## C8H7BrS2 (space group P-1)
r²SCAN+D3(BJ) results
computed lowest direct band-gap energy E_dir: 1.374 eV